Computed values

HfZr5N3 in No. 65, neutral missing Hf atom (V_Hf), relative to the pure elements, supercell of 36 atoms by DFT (LDA) (remark: doubtful: it includes the strain energy of another functional's geometry) → formation energy 4.5 eV
Zr3Ti3Au2 in No. 25, neutral missing Au atom (V_Au) (site 2 of 2), relative to the pure elements, supercell of 32 atoms by MACE-MPA-0 (machine-learned potential) → formation energy 3.2 eV
Ba2WInO6 in Fm-3m, neutral O vacancy, 30-atom cell, from the pure elements by r2SCAN+D3(BJ)-ATM (remark: doubtful: it includes the strain energy of another functional's geometry) → formation energy 4.6 eV
Y3In3Ga2N8 in No. 6, neutral missing N atom (V_N) (site 5 of 8), relative to the pure elements, supercell of 32 atoms by SevenNet-0+D3(BJ) (machine-learned potential) → formation energy 1.9 eV
SnSTe in I41md, neutral S-on-Sn antisite, 24-atom cell, from the pure elements by DFT-PBEsol (remark: doubtful: this method may have relaxed the cell to another structure than the given one) → formation energy 1.6 eV
Au12AgIn3 in No. 38, neutral Ag antisite on the In site (Ag_In) (site 1 of 2), relative to the pure elements, supercell of 32 atoms by DFT-PBEsol → formation energy 0.4 eV
YSc4GaN6 in No. 10, neutral missing N atom (V_N) (site 1 of 4), relative to the pure elements, supercell of 24 atoms by optB88-vdW (remark: doubtful: it includes the strain energy of another functional's geometry) → formation energy 3.0 eV
HfTa2Pt2S10 in No. 2, neutral Hf interstitial (Hf_i), relative to the pure elements, supercell of 30 atoms by PET-MAD-S 1.6 (machine-learned potential) (remark: doubtful: it includes the strain energy of another functional's geometry) → formation energy -3.0 eV
Y4SnPTe2 in No. 10, neutral missing Te atom (V_Te) (site 1 of 2), relative to the pure elements, supercell of 32 atoms by DFT-PBEsol → formation energy 3.9 eV
TiAgAl2 in I-4m2, neutral Al-on-Ag antisite, 36-atom cell, from the pure elements by DFT-HSE06 (remark: doubtful: it includes the strain energy of another functional's geometry) → formation energy -1.3 eV
MgRu2Sn2 in No. 127, neutral Sn interstitial (Sn_i), relative to the pure elements, supercell of 30 atoms by DFT-r2SCAN → formation energy 3.8 eV
IrIn3 in No. 63, neutral missing In atom (V_In) (3-fold site), 24-atom host supercell, In-rich regime by DFT-HSE06 (remark: doubtful: it includes the strain energy of another functional's geometry) → formation energy 1.7 eV
Zn4S3Te in No. 8, neutral O interstitial (O_i), relative to the pure elements, supercell of 32 atoms by DFT-HSE06 → formation energy 0.0 eV
La2Cu3Al in P63/mmc, neutral Cu-on-Al antisite, 36-atom cell, from the pure elements by r2SCAN+SOC (remark: doubtful: it includes the strain energy of another functional's geometry) → formation energy 1.0 eV
Y3Sc2GaN6 in Cm, neutral Sc-on-Y antisite (site 2 of 3), 36-atom cell, from the pure elements by DFT-r2SCAN → formation energy -0.2 eV
AlBAs2 in No. 160, neutral As antisite on the Al site (As_Al) (site 2 of 2), relative to the pure elements, supercell of 72 atoms by DFT-r2SCAN → formation energy 2.3 eV